Simulation summary

formula  case  method  remark  layer-averaged cation Bader charge (cation layer 1) [e]  layer-averaged cation Bader charge (cation layer 2) [e]  layer-averaged cation Bader charge (cation layer 3) [e]  layer-averaged cation Bader charge (cation layer 4) [e]  layer-averaged cation Bader charge (cation layer 5) [e]  layer-averaged cation Bader charge (cation layer 6) [e]
wurtzite Al0.67Sc0.33N(0001) thin-film capacitor with its top and bottom Pt(111) electrodes shorted together  8 cation planes thick, ordered alloy with zigzag chains of the rarer cation, fcc Pt strained to fit the film, abrupt single-domain model, polarized from bottom to top, with one N vacancy in the outermost layer at the top interface, one per 55 Å², neutral cell, planes counted from the interface that the polarization points away from  r²SCAN+rVV10  not checked against measurements  2.23  2.23  2.23  2.23  2.23  2.23
a shorted capacitor of polar (Pca21) Hf0.5Zr0.5O2 (111) between Pt(111) electrodes  6 cation planes thick, ordered alloy, fcc Pt strained to fit the film, abrupt single-domain model, polarization counted from cubic fluorite, with 1/2 O removed and 1/2 N added for each outermost cation at its top interface, polarized away from the top interface, planes counted from the interface that the polarization points away from  r²SCAN+rVV10  not checked against measurements  2.58  2.67  2.67  2.67  2.67  2.57
short-circuited W(110)/Hf0.5Zr0.5O2(001)/W(110) capacitor with a polar Pca2_1 film  8 cation planes thick, ordered alloy, bcc W strained to fit the film, abrupt single-domain model, polarization counted from cubic fluorite, with Sc in place of all the outermost cations and 1/2 O removed for each outermost cation at its top interface, polarized away from the top interface, planes counted from the interface that the polarization points away from  r²SCAN+rVV10  not checked against measurements  1.99  2.66  2.67  2.67  2.67  2.67